Calculated properties

Task: estimate the DFT-HSE06 result for a near-interface H_i at the GaN(1-100)/Si$_{3}$N$_{4}$ interface (distance to interface 2 = 4.6 Å, in a-Si$_{3}$N$_{4}$, CN(N) = 1 at q = +1, CN(Si) = 1 at q = -1) (remark: one site in one model; one charge is only metastable; this method missed its lab check; includes rebonding).
Answer: vertical trap level above E$_{V}$ of GaN, charge state 0 → +1 1.06 eV, Franck-Condon shift in the final state of the 0 → +1 charge transition 5.04 eV and ΔQ between the relaxed geometries of charge states +1 and 0 3.4 amu^½ Å

Task: estimate the DFT-HSE06 result for V_Ga close to the coherent Al$_{0.5}$Ga$_{0.5}$N/GaN(0001) heterointerface, Al$_{0.5}$Ga$_{0.5}$N strained to GaN (1.6 Å from interface 1 toward the Al$_{0.5}$Ga$_{0.5}$N interior, Ga-face ((0001)) GaN abutting Al$_{0.5}$Ga$_{0.5}$N, 4 N neighbour shell) (remark: one site in one model; a metastable level; the defect moves or rebonds away from this site; a broken-symmetry spin state; this method missed its lab check; includes rebonding).
Answer: vertical trap level above E$_{V}$ of GaN, charge state +2 → +1 2.54 eV, Franck-Condon shift in the final state of the +2 → +1 charge transition 1.93 eV and ΔQ between the relaxed geometries of charge states +2 and +1 10.6 amu^½ Å

Task: estimate the DFT-HSE06 result for interstitial H near the interface of HfO2 on GaN(0001) (0.1 Å into the GaN from interface 2, the N face, (000-1), of GaN against HfO2, bonded to 1 N at charge +1, bonded to 2 Hf at charge -1) (remark: one site in one model; one charge is only metastable; the H stays a proton, with its electrons on the stack's own atoms; this method missed its lab check; includes rebonding).
Answer: vertical trap level above E$_{V}$ of GaN, charge state 0 → +1 2.25 eV, Franck-Condon shift in the final state of the 0 → +1 charge transition 1.58 eV and ΔQ between the relaxed geometries of charge states +1 and 0 15.4 amu^½ Å